Simulation summary

initially clean InP(110) after adsorption of 1.4 H atoms per nm², 1.47 nm² cell by r2SCAN+rVV10 (remark: from a provisional projection) -> mean H-P ICOHP (added H bonded to 1 P) -6.31 eV, mean H-P bond order ICOBI (added H bonded to 1 P) 0.96